DFT results

Calculations on trigonal Al2AgCuO4 in No. 164 (2:2 superlattice) with PBEsol yield a mean atomic volume of 10 Å³ per atom. Calculations on rhombohedral Sn2VS3Se3 in No. 146 (biaxial ε∥ = +1.2%, (0001) plane) with r²SCAN+D3(BJ)-ATM+SOC yield a mean atomic volume of 24 Å³ per atom. Calculations on monoclinic Ga2IBr3 in No. 8 with r²SCAN+D3(BJ) yield a mean atomic volume of 35 Å³ per atom. With MACE-MPA-0+D3(BJ) (machine-learned potential), we obtain for tetragonal Pt2TiZrSi2 in No. 115 a mean atomic volume of 18 Å³ per atom.